{"formula": "Li3Ga", "sg": "Fm-3m", "case": "-2.4% biaxial strain in the (110) plane", "xc": "LDA", "V/N [Å³/atom]": 14.3}
{"formula": "As2GeMg", "sg": "Pna21, No. 33", "xc": "PBEsol", "minimum optical phonon frequency ω_min at the Γ point (imaginary modes negative) [1/cm]": 49.07}
{"formula": "Ag3RbSe2", "sg": "P-3m1, No. 164", "xc": "MGGAC", "calculated minimum direct band gap [eV]": 2.496}
{"formula": "Ge2Nb", "sg": "I4/mmm, No. 139", "xc": "optB88-vdW", "minimum optical phonon frequency ω_min at the Γ point (imaginary modes negative) [1/cm]": 137.6}